Q: What does r2SCAN+SOC give for Rb$_{5}$TlCl$_{6}$ (C2/m)?
A: The valence-band spin splitting is 0.00 meV, the k-linear spin-splitting coefficient of the valence band is 0.00 eV Å, the spin-splitting energy ΔE (CB) is 0.00 meV and the conduction-band spin-splitting coefficient α is 0.00 eV Å.

Task: estimate the r2SCAN+U result for BaTb2NiO5 (Immm).
Answer: hole eff. mass (a direction) 0.72 m_e, hole eff. mass (c direction) 3.2 m_e and m$_{h}$* along b 8.1 m_e

Q: What does r²SCAN give for Cs$_{2}$LiCo(CN)$_{6}$ (Fm-3m)?
A: The nearest-neighbour C–N distance is 1.16 Å, the nearest-neighbour Co–C distance is 1.87 Å, the nearest-neighbour Li–N distance is 2.20 Å and the nearest-neighbour Cs–N distance is 3.72 Å.

Task: estimate the r²SCAN result for Au7GaBi2 (P-4m2).
Answer: absorptive part of the interband relative permittivity at 3 eV 12 and absorptive part of the interband relative permittivity at 5 eV 5.3

Task: estimate the r2SCAN+U shifted to the HSE06 gap result for ZnMo2O4 (Fd-3m).
Answer: α$_{dir}$(589 nm) 0.00 per μm and ideal solar cell efficiency η (thickness L = 0.5 μm, direct absorption) 3.3 %

Task: estimate the r²SCAN result for BaMg$_{5}$As$_{4}$ (P-3m1).
Answer: ab-plane hole mass 1.1 m_e and hole eff. mass (c direction) 0.17 m_e

Q: What does r²SCAN give for Y$_{6}$C$_{2}$S (C2/m)?
A: The reflectance at a wavelength of 450 nm is 29 %, the reflectance at a wavelength of 550 nm is 34 %, the reflectance at a wavelength of 633 nm is 37 % and the reflectance at a wavelength of 650 nm is 39 %.

Q: What does r2SCAN+U give for CrP$_{4}$O$_{12}$ (P2$_{1}$)?
A: The E$_{hull}$ is 65 meV per atom and the ρ is 2.50 g/cm^3.

Q: What does r²SCAN give for YCrS$_{3}$ (Pnma)?
A: The density-of-states mass of conduction electrons is 0.56 m_e, the N$_{c}$ at 300 K is 1e+19 cm⁻³, the energy distance to the next-lowest conduction band with the same spin orientation is 0.37 eV, the effective hole mass is 0.56 m_e, the hole DOS mass m$_{dh}$ is 0.69 m_e and the N$_{V}$ (300 K) is 1.4e+19 cm⁻³.

Task: estimate the r2SCAN+rVV10 result for C$_{18}$H$_{15}$ClN$_{2}$ (P-1).
Answer: hole mass m$_{h}$ at 17 degrees from [01−1] 2.0 m_e, hole mass m$_{h}$ at 13 degrees from [1−1−1] 9.6 m_e and hole mass m$_{h}$ at 22 degrees from [110] 40 m_e

Q: What does r²SCAN give for RbMnZrS$_{3}$ (Cmcm)?
A: The mean Bader effective charge Q$_{B}$ of Rb is 0.83 e, the mean Bader effective charge Q$_{B}$ of Mn is 1.02 e, the mean Bader effective charge Q$_{B}$ of Zr is 1.99 e and the mean Bader effective charge Q$_{B}$ of S is -1.28 e.

Q: What does r2SCAN+rVV10 give for Ba$_{2}$AuSe (Cmcm)?
A: The Ba 5d projected DOS at the Fermi level (states/eV per Ba atom) is 0.94, the Au 5d projected DOS at the Fermi level (states/eV per Au atom) is 0.042 and the Se 4p projected DOS at the Fermi level (states/eV per Se atom) is 0.044.

Task: estimate the r²SCAN result for Co2ZnSi (Fm-3m).
Answer: ω$_{p}$ 4.80 eV, r.m.s. Fermi speed 5.67 ×10⁵ m/s and bulk resistivity × electron mean free path 13.0 ×10⁻¹⁶ Ω m²

Q: What does r2SCAN+SOC give for SrV$_{2}$O$_{6}$ (strontium metavanadate) (C2/c)?
A: The valence-band spin splitting is 0.00 meV, the k-linear spin-splitting coefficient of the valence band is 0.00 eV Å, the spin-splitting energy ΔE (CB) is 0.00 meV and the conduction-band spin-splitting coefficient α is 0.00 eV Å.

Q: What does r2SCAN+rVV10 give for RbCaErBr$_{6}$ (P-31c)?
A: The mean atomic volume is 36.9 A^3/atom.

Q: What does r²SCAN give for HfW$_{2}$Fe$_{9}$ (R-3m)?
A: The V$_{zz}$ at the Hf nucleus is 19.2 ×10²¹ V/m², the η of the EFG at Hf is 0.00, the Hf quadrupolar coupling magnitude is 1561 MHz, the highest-frequency Hf NQR line is 334 MHz, the V$_{zz}$ at the W nucleus is 11.2 ×10²¹ V/m² and the η of the EFG at W is 0.00.

Task: estimate the r²SCAN result for La$_{2}$Mg$_{5}$Zn$_{12}$ (R-3m).
Answer: unscreened Drude plasma frequency ħω_p 3.71 eV, smallest principal Drude plasma energy ħω_p 3.57 eV, lowest plasmon energy 11.93 eV, quasi-static Q$_{LSPR}$ (−ε$_{1}$/ε$_{2}$) at 633 nm 0.43, absorptance averaged over the solar spectrum in the opaque limit 31 % and daylight transmittance of a 10 nm film 16 %

Q: What does HSE06 give for Ca7TaSi2N9 (P21/m)?
A: The calculated smallest direct gap is 3.30 eV, the calculated E$_{g}$^SOC is 3.30 eV and the calculated SOC-corrected minimum direct gap is 3.30 eV.

Task: estimate the r2SCAN+rVV10 result for Ba$_{2}$ZnSnN (P2$_{1}$/m).
Answer: tin site moment 0.07 μB and nitrogen site moment 0.03 μB

Q: What does r²SCAN give for CrNi$_{9}$Cu$_{2}$ (P4/mmm)?
A: The mean Bader effective charge Q$_{B}$ of Cr is 0.87 e, the mean Bader effective charge Q$_{B}$ of Ni is -0.10 e and the mean Bader effective charge Q$_{B}$ of Cu is 0.04 e.

Task: estimate the HSE06 result for CaCo2Mn4O12 (P1).
Answer: calculated electronic band gap 3.30 eV

Q: What does r²SCAN give for Zn$_{4}$MnSe$_{4}$S (Imm2)?
A: The mean atomic volume is 22.5 A^3/atom.

Q: What does r²SCAN give for Y$_{3}$CoGe$_{2}$ (Pnma)?
A: The nearest-neighbour Co–Ge distance is 2.46 Å and the nearest-neighbour Y–Co distance is 2.80 Å.

Q: What does r2SCAN+U+rVV10 give for TlFeScCl$_{6}$ (C2)?
A: The Sc quadrupolar coupling magnitude is 1.12 MHz and the highest-frequency Sc NQR line is 0.223 MHz.